First-principles data

Crystal  Space group  Theory  Result
NaSrP3O9  P-1  r²SCAN  square root of the a-axis mean-square displacement of Na at 298 K 0.102 Å; rms displacement of Na along the b axis at 298 K 0.159 Å; rms vibrational amplitude of sodium in the c direction at 298 K 0.115 Å; square root of the a-axis mean-square displacement of Sr at 298 K 0.084 Å; rms displacement of Sr along the b axis at 298 K 0.085 Å; rms vibrational amplitude of strontium in the c direction at 298 K 0.098 Å
Nd4Si3S12  R3c  r²SCAN  rms vibrational amplitude of neodymium in the c direction at 298 K 0.113 Å; rms thermal displacement of Nd atoms normal to the c axis at 298 K 0.113 Å; rms vibrational amplitude of silicon in the c direction at 298 K 0.091 Å; rms thermal displacement of Si atoms normal to the c axis at 298 K 0.090 Å; rms vibrational amplitude of sulfur in the c direction at 298 K 0.104 Å; rms thermal displacement of S atoms normal to the c axis at 298 K 0.110 Å
iridium disulfide (IrS$_{2}$)  Pnma  r²SCAN  square root of the a-axis mean-square displacement of Ir at 298 K 0.051 Å; rms displacement of Ir along the b axis at 298 K 0.049 Å; rms vibrational amplitude of iridium in the c direction at 298 K 0.053 Å; square root of the a-axis mean-square displacement of S at 298 K 0.062 Å; rms displacement of S along the b axis at 298 K 0.060 Å; rms vibrational amplitude of sulfur in the c direction at 298 K 0.062 Å
Fe2GeS4  Pnma  r²SCAN  square root of the a-axis mean-square displacement of Fe at 298 K 0.104 Å; rms displacement of Fe along the b axis at 298 K 0.107 Å; rms vibrational amplitude of iron in the c direction at 298 K 0.102 Å; square root of the a-axis mean-square displacement of Ge at 298 K 0.089 Å; rms displacement of Ge along the b axis at 298 K 0.091 Å; rms vibrational amplitude of germanium in the c direction at 298 K 0.078 Å
beta-tin tetraborate  -  r²SCAN  square root of the a-axis mean-square displacement of Sn at 298 K 0.078 Å; rms displacement of Sn along the b axis at 298 K 0.103 Å; rms vibrational amplitude of tin in the c direction at 298 K 0.080 Å; square root of the a-axis mean-square displacement of B at 298 K 0.059 Å; rms displacement of B along the b axis at 298 K 0.060 Å; rms vibrational amplitude of boron in the c direction at 298 K 0.059 Å
barium nickel oxide BaNiO2  Cmcm, no. 63  r2SCAN+U  square root of the a-axis mean-square displacement of Ba at 298 K 0.095 Å; rms displacement of Ba along the b axis at 298 K 0.079 Å; rms vibrational amplitude of barium in the c direction at 298 K 0.130 Å; square root of the a-axis mean-square displacement of Ni at 298 K 0.078 Å; rms displacement of Ni along the b axis at 298 K 0.081 Å; rms vibrational amplitude of nickel in the c direction at 298 K 0.088 Å
BaYF$_{5}$  C2/c  r²SCAN  square root of the a-axis mean-square displacement of F at 298 K 0.106 Å; rms displacement of F along the b axis at 298 K 0.110 Å; rms vibrational amplitude of fluorine in the c direction at 298 K 0.115 Å
BaMg2V2O8  I41/acd  r²SCAN  rms vibrational amplitude of barium in the c direction at 298 K 0.098 Å; rms thermal displacement of Ba atoms normal to the c axis at 298 K 0.083 Å; rms vibrational amplitude of magnesium in the c direction at 298 K 0.072 Å; rms thermal displacement of Mg atoms normal to the c axis at 298 K 0.081 Å; rms vibrational amplitude of vanadium in the c direction at 298 K 0.069 Å; rms thermal displacement of V atoms normal to the c axis at 298 K 0.066 Å
Sr$_{3}$ScCrO$_{6}$  R$\bar{3}$c  r2SCAN+U  rms vibrational amplitude of oxygen in the c direction at 298 K 0.073 Å; rms thermal displacement of O atoms normal to the c axis at 298 K 0.081 Å
KLiBeF$_{4}$  P6$_{3}$  r²SCAN  rms vibrational amplitude of potassium in the c direction at 298 K 0.138 Å; rms thermal displacement of K atoms normal to the c axis at 298 K 0.146 Å; rms vibrational amplitude of lithium in the c direction at 298 K 0.124 Å; rms thermal displacement of Li atoms normal to the c axis at 298 K 0.134 Å; rms vibrational amplitude of beryllium in the c direction at 298 K 0.114 Å; rms thermal displacement of Be atoms normal to the c axis at 298 K 0.117 Å
Y3CuGeS7  P63  r²SCAN  rms vibrational amplitude of yttrium in the c direction at 298 K 0.100 Å; rms thermal displacement of Y atoms normal to the c axis at 298 K 0.087 Å; rms vibrational amplitude of copper in the c direction at 298 K 0.143 Å; rms thermal displacement of Cu atoms normal to the c axis at 298 K 0.090 Å; rms vibrational amplitude of germanium in the c direction at 298 K 0.074 Å; rms thermal displacement of Ge atoms normal to the c axis at 298 K 0.085 Å
AgNiRuF$_{6}$  P$\bar{3}$1c  r2SCAN+U  rms vibrational amplitude of fluorine in the c direction at 298 K 0.154 Å; rms thermal displacement of F atoms normal to the c axis at 298 K 0.130 Å